HSE06@PBE predicts that the (0001) surface of A-type Lu2O3 (space group P-3m1) (17.2 Å film) has an ionization potential of 7.9 eV.